DFT (r2SCAN) gives rhombohedral NaLiYScSeS$_{3}$ (space group #160) an ε$_{∞}$ of 5.63, a wavenumber of the lowest optical phonon at the Γ point of 33 1/cm and a highest Γ-point phonon frequency including LO–TO splitting of 362 1/cm.
DFT (r2SCAN) gives AgTeO3 (space group P21/m) an ε$_{∞}$ of 5.03, a wavenumber of the lowest optical phonon at the Γ point of 17 1/cm and a highest Γ-point phonon frequency including LO–TO splitting of 771 1/cm.
PBE0 predicts that monoclinic LuZnF$_{5}$ (space group #15) has an ε$_{∞}$ of 1.83, a wavenumber of the lowest optical phonon at the Γ point of 37 1/cm and a highest Γ-point phonon frequency including LO–TO splitting of 585 1/cm.
DFT (r2SCAN) predicts that orthorhombic aluminium nitride (space group #31) has an ε$_{∞}$ of 4.16, a wavenumber of the lowest optical phonon at the Γ point of 159 1/cm, a highest Γ-point phonon frequency including LO–TO splitting of 948 1/cm and an average frequency of the IR-active modes of 642 1/cm. Measurements on AlN (P63mc) find an electronic permittivity of 4.6.